Simulation summary

Compound  Space group  Functional  Result
Rh2Pd3Pt2  P-1  r2SCAN with spin–orbit coupling  anisotropy constant K 1.94 MJ/m³; magnetocrystalline anisotropy energy 0.63 meV per magnetic atom; anisotropy field 9.7 T; κ (magnetic hardness) 3.11; upper bound on (BH)_max 50 kJ/m³; spin-only magnetisation 0.50 T
WFe3Al2  P4/mmm  r2SCAN with spin–orbit coupling  anisotropy constant K 2.33 MJ/m³; magnetocrystalline anisotropy energy 0.37 meV per magnetic atom
hexagonal MnFeGe  -  r2SCAN with spin–orbit coupling  anisotropy constant K 0.67 MJ/m³; magnetocrystalline anisotropy energy 0.082 meV per magnetic atom; anisotropy field 0.99 T; κ (magnetic hardness) 0.54; upper bound on (BH)_max 571 kJ/m³; spin-only magnetisation 1.69 T
K2CoO3  Cmcm  r2SCAN with spin–orbit coupling  anisotropy constant K 0.16 MJ/m³; magnetocrystalline anisotropy energy 0.090 meV per magnetic atom